DFT results

PBEsol predicts that CdMgSSe in P3m1 (under biaxial strain of -1% in the (0001) plane) (remark: without LO-TO splitting) has a maximum zone-center phonon frequency (no LO-TO splitting) of 319 cm^-1. SCAN predicts that TiV2S3Se3 in P3m1 (remark: doubtful: it includes the strain energy of another functional's geometry) has a formation enthalpy of -1.06 eV/atom. HSE12 predicts that N3VW2 in R32 has a cell volume per atom of 9.4 Å³/atom. r²SCAN+rVV10 predicts that Cd2Te3Zn in Cmc21 (remark: doubtful: it includes the strain energy of another functional's geometry) has a formation enthalpy of -0.50 eV/atom.